[HSE06 on r²SCAN geometries] zinc-doped P6₃mc GaN with 2.08% substitution on the gallium sublattice (9.2×10²⁰ dopant atoms/cm³), periodically doped with neutral impurities, r2SCAN cell parameters from before doping, excluding SOC (remark: this method missed its lab check): conductivity effective mass along c for the undoped host with rigid bands at the same hole concentration = 1.37 m₀, m_opt,⊥c of the pristine host under rigid-band hole doping to the same carrier concentration = 1.38 m₀
[r²SCAN+rVV10//rev-vdW-DF2] dissociation of adsorbed TiH(NH2)Cl into adsorbed Ti(NH2)Cl and H on the N/Ti-terminated TiN(100) surface (remark: this method puts whole depositions too far uphill): ΔE_rxn (species adsorbed separately) = 0.79 eV
[PBE0-D3(BJ)] gas-phase reaction Pb(OH)3 → Pb(OH)2 + OH (remark: not checked against measurements): DH_298 (bond dissociation enthalpy) = 93.3 kJ mol⁻¹, reaction entropy change at 298 K, 1 bar = 122 J/(mol K)
[optB88-vdW//r²SCAN+rVV10] pristine Co(0001), reaction Ru(tmm)(CO)3 → Ru(tmm)(CO)2* + CO* (Ru(tmm)(CO)3 = tricarbonyl(trimethylenemethane)ruthenium) at a full inhibitor layer of 3-hexyne (bound by hexyne → C6H9* + ½ H2; 3.4 per nm²), surface cell area 1.47 nm² (remark: not checked against measurements; the top may be a constrained point on the way into the layer): apparent barrier (transition state vs. separated reactants) = 1.85 eV, ΔE_TS, inhibited minus uninhibited surface, each at its best site = 4.07 eV
[rev-vdW-DF2//r²SCAN+rVV10] Cl-covered Si(001)-2×1 with rebonded SB steps, reaction SiH2(g) + Cl* → SiH2Cl* (insertion in a surface bond) at a surface Si atom that is rebonded to a step, 4.73 nm² cell (remark: not checked against measurements; a higher saddle may lie on the way): E_a (relative to the adsorbed state) = 1.10 eV
[ωB97M-V/C-PCM//B3LYP-D4] aqueous cleavage of the Si-O bond of Si(CH3)3-OSiH3 (a cluster model of a low-k organosilicate) by NH2OH (by its O), associative pathway, 3 additional explicit waters, etchant concentration 1 mol/L (remark: this method missed its lab check): free energy of the pre-reaction complex with respect to the isolated reactants at 25 °C = 38.6 kJ mol⁻¹, ΔG_TS1 relative to the sum of the isolated reactants (Si–O bond making, T = 25 °C) = 111.3 kJ mol⁻¹, ΔG of the adduct intermediate with respect to the separate reactants at 25 °C = 101.0 kJ mol⁻¹, Gibbs energy of the Si–O cleavage transition state (TS2) at 25 °C measured from the reactants at infinite separation = 131.9 kJ mol⁻¹, Gibbs free energy of the product complex relative to the separated reactants at 25 °C = 55.1 kJ mol⁻¹
[r²SCAN+rVV10] Gd–Sc co-doped polar o-phase HfO2 (Pca2_1) with Gd on 3.12% and Sc on 3.12% of cation sites, compensated by vacancies on 1.56% of O sites, zero stress, single Hf30GdScO63 SQS, single domain, axis 1 ∥ long axis, axis 3 ∥ P (fluorite reference) (remark: not checked against measurements): stiffness coefficient C11 = 391 GPa, stiffness coefficient C22 = 400 GPa, stiffness coefficient C33 = 397 GPa, stiffness coefficient C23 = 133 GPa, stiffness coefficient C13 = 120 GPa, stiffness coefficient C12 = 155 GPa
[CCSD(T)//ωB97X-D3(BJ)] gas-phase DEA reaction e⁻ + GeH → Ge + H⁻ (remark: not checked against measurements; an atom's spin-orbit lowering may be too small): thermochemical reaction threshold ΔE(0 K) = 2.07 eV